DFT results

Calculations on OsCoSb4 (space group P2/m) with r2SCAN (remark: doubtful) yield a density of electronic states g(E) within roughly 0.2 eV on either side of the Fermi level of 0.141 states/eV per atom.
Calculations on tetragonal Ag₆InSn (space group P4/mmm) with PBE (remark: doubtful) yield a density of electronic states g(E) within roughly 0.2 eV on either side of the Fermi level of 0.345 states/eV per atom.